DFT results

Formula	Symmetry	Case	Functional	Remark	Isotropic ³¹P hyperfine coupling a [MHz]	Axial ³¹P hyperfine coupling b (A∥ = a + 2b) [MHz]
zinc-blende InP	F-43m, no. 216	phosphorus monovacancy, charge 0, spin 1/2, about D2d symmetry, nucleus: P with 4 In at 2.56 to 2.65 Å, 2.65 Å from the atom with the most spin, mean of 4 alike	DD-PBE0 on HSE06 geometries	this charge is never the stable one; a mean over unlike nuclei or directions; the isotropic part lacks core polarization	-7.07	-1.44
zinc-blende GaP	-	phosphorus monovacancy, charge +2, spin 1/2, about C3v symmetry, nucleus: P with 4 Ga at 2.35 to 2.36 Å, 5.77 Å from the atom with the most spin, mean of 3 alike	DD-PBE0 on HSE06 geometries	this charge is never the stable one; the isotropic part lacks core polarization	7.74	2.83